| formula | case | functional | remark | result |
|---|---|---|---|---|
| gaseous SiH3F | name: fluorosilane | binary-encounter-Bethe (BEB) theory on G0W0 levels//ωB97X-D3(BJ) | not checked against measurements | total ionisation cross section σ$_{ion}$ for 15 eV electrons 0.308 Å²; total ionisation cross section σ$_{ion}$ for 20 eV electrons 1.33 Å²; total ionisation cross section σ$_{ion}$ for 30 eV electrons 3.09 Å²; total ionisation cross section σ$_{ion}$ for 50 eV electrons 4.57 Å²; total ionisation cross section σ$_{ion}$ for 70 eV electrons 4.98 Å²; total ionisation cross section σ$_{ion}$ for 100 eV electrons 4.97 Å² |
| gaseous (CF3)2CHOH | name: hexafluoroisopropanol | binary-encounter-Bethe (BEB) theory on G0W0 levels//ωB97X-D3(BJ) | not checked against measurements | total ionisation cross section σ$_{ion}$ for 15 eV electrons 0.158 Å²; total ionisation cross section σ$_{ion}$ for 20 eV electrons 1.56 Å²; total ionisation cross section σ$_{ion}$ for 30 eV electrons 5.54 Å²; total ionisation cross section σ$_{ion}$ for 50 eV electrons 10.3 Å²; total ionisation cross section σ$_{ion}$ for 70 eV electrons 12.4 Å²; total ionisation cross section σ$_{ion}$ for 100 eV electrons 13.4 Å² |
| gaseous CoHF | name: fluorohydridocobalt | binary-encounter-Bethe (BEB) theory on Hartree-Fock orbitals with an ωB97M-V threshold | not checked against measurements | total ionisation cross section σ$_{ion}$ for 15 eV electrons 0.490 Å²; total ionisation cross section σ$_{ion}$ for 20 eV electrons 1.38 Å² |
| gaseous AlF3(NHMe2) | name: (dimethylamine)trifluoroaluminium | binary-encounter-Bethe (BEB) theory on G0W0 levels//ωB97X-D3(BJ) | not checked against measurements | total ionisation cross section σ$_{ion}$ for 15 eV electrons 0.267 Å²; total ionisation cross section σ$_{ion}$ for 20 eV electrons 2.68 Å²; total ionisation cross section σ$_{ion}$ for 30 eV electrons 7.08 Å²; total ionisation cross section σ$_{ion}$ for 50 eV electrons 11.5 Å²; total ionisation cross section σ$_{ion}$ for 70 eV electrons 13.0 Å²; total ionisation cross section σ$_{ion}$ for 100 eV electrons 13.4 Å² |
| gaseous HfF4(NCMe) | name: (acetonitrile)tetrafluorohafnium | binary-encounter-Bethe (BEB) theory on G0W0 levels//ωB97X-D3(BJ) | not checked against measurements | total ionisation cross section σ$_{ion}$ for 15 eV electrons 0.255 Å²; total ionisation cross section σ$_{ion}$ for 20 eV electrons 2.77 Å²; total ionisation cross section σ$_{ion}$ for 30 eV electrons 7.27 Å²; total ionisation cross section σ$_{ion}$ for 50 eV electrons 11.9 Å²; total ionisation cross section σ$_{ion}$ for 70 eV electrons 13.7 Å²; total ionisation cross section σ$_{ion}$ for 100 eV electrons 14.4 Å² |
| gaseous GeO2 | name: germanium dioxide | binary-encounter-Bethe (BEB) theory on G0W0 levels//ωB97X-D3(BJ) | not checked against measurements | total ionisation cross section σ$_{ion}$ for 15 eV electrons 0.566 Å²; total ionisation cross section σ$_{ion}$ for 20 eV electrons 1.91 Å²; total ionisation cross section σ$_{ion}$ for 30 eV electrons 3.79 Å²; total ionisation cross section σ$_{ion}$ for 50 eV electrons 5.53 Å²; total ionisation cross section σ$_{ion}$ for 70 eV electrons 6.05 Å²; total ionisation cross section σ$_{ion}$ for 100 eV electrons 6.07 Å² |
| gaseous GaMeF2 | name: difluoro(methyl)gallium | binary-encounter-Bethe (BEB) theory on G0W0 levels//ωB97X-D3(BJ) | not checked against measurements | total ionisation cross section σ$_{ion}$ for 15 eV electrons 0.226 Å²; total ionisation cross section σ$_{ion}$ for 20 eV electrons 1.73 Å²; total ionisation cross section σ$_{ion}$ for 30 eV electrons 4.20 Å²; total ionisation cross section σ$_{ion}$ for 50 eV electrons 6.77 Å²; total ionisation cross section σ$_{ion}$ for 70 eV electrons 7.73 Å²; total ionisation cross section σ$_{ion}$ for 100 eV electrons 8.06 Å² |
| gaseous SF3Cl | name: chlorotrifluorosulfur | binary-encounter-Bethe (BEB) theory on G0W0 levels//ωB97X-D3(BJ) | not checked against measurements | total ionisation cross section σ$_{ion}$ for 15 eV electrons 0.371 Å²; total ionisation cross section σ$_{ion}$ for 20 eV electrons 1.85 Å²; total ionisation cross section σ$_{ion}$ for 30 eV electrons 4.78 Å²; total ionisation cross section σ$_{ion}$ for 50 eV electrons 7.85 Å²; total ionisation cross section σ$_{ion}$ for 70 eV electrons 8.98 Å²; total ionisation cross section σ$_{ion}$ for 100 eV electrons 9.34 Å² |
| gaseous N2F2 | name: difluorodiazene | binary-encounter-Bethe (BEB) theory on Hartree-Fock orbitals with an ωB97M-V threshold | not checked against measurements | total ionisation cross section σ$_{ion}$ for 15 eV electrons 0.0393 Å²; total ionisation cross section σ$_{ion}$ for 20 eV electrons 0.472 Å² |